Within PBE+D4, a two-dimensional (2D) nanosheet of antimony telluride [R3̄m] (2 layers) is found to have a VBM depth below vacuum of 4.65 eV. Within PW91, a (112̄0) slab of CNNb₂ [P3m1] (4.9 Å film) is found to have a density of states within about 0.2 eV of the Fermi energy of 0.360 states/eV per atom. Within PW91, a (010) slab of rhenium cobalt phosphide (ReCoP) [Pnma] (5.6 Å film) (remark: doubtful: it includes the strain energy of another functional's geometry) is found to have an E_surf of 2.36 J m-2. A two-dimensional (2D) nanosheet of SSeW [R3m] (3 layers) was studied in PBE+D3(BJ) (remark: doubtful), where its electron effective mass m* equals 0.68 m₀. A (112̄0) slab of CGe₃ [R3m] (7.1 Å film) was studied in DFT (LDA), where its average nearest-neighbour interatomic distance equals 2.071 Å, its separation of the film's two opposite outermost atomic planes equals 6.770 Å and its separation of the closest pair of atoms equals 1.908 Å. GeNi₃PtSi [P3m1] was studied in DFT-PBEsol, where its ΔE_f equals -0.42 eV per atom. Within DFT-r2SCAN, a two-dimensional (2D) nanosheet of lead bromide [P6₃mc] (1 layer) is found to have a VBM depth below vacuum of 7.31 eV. Within r2SCAN+rVV10, a (010) slab of TiTaNbMo₃ intermetallic [Cmm2] (6.8 Å film) is found to have a calculated energy band gap of 0.00 eV. Within WC, a (110) slab of L21 Ru₂SnTi (8.8 Å film) (remark: doubtful) is found to have a density of states within about 0.2 eV of the Fermi energy of 0.583 states/eV per atom. Within DFT-PBE, a two-dimensional (2D) nanosheet of Mo₂Se₃Te (remark: doubtful) is found to have a VBM depth below vacuum of 4.96 eV. Within PET-OMat-S (machine-learned potential), Ru₂Ir intermetallic [P3̄m1] is found to have a cell volume per atom of 14.0 A^3/atom. A neutral N interstitial in Hf7ZrC8 [P4/mmm] (32-atom cell, from the pure elements) was studied in PET-OMAD-S (machine-learned potential), where its ΔE_f equals 2.18 eV.